Calculated properties

We ran GGA-PBEsol on cubic cesium lead tribromide (-2.4% uniaxial strain along [111], other dimensions held) and found that its total energy per atom referenced to zero strain is 2.187 meV/atom and its uniaxial stress (tension positive) is -0.682 GPa.

When dimolybdenum nitride (I41/amd, #141) (-2% biaxial strain in the (001) plane) is calculated with r²SCAN, the DOS near EF (about ±0.2 eV) is 0.657 states/eV per atom, the total energy per atom referenced to zero strain is 15.90 meV/atom and the mean in-plane stress σ∥ (positive = tensile) is -11.09 GPa.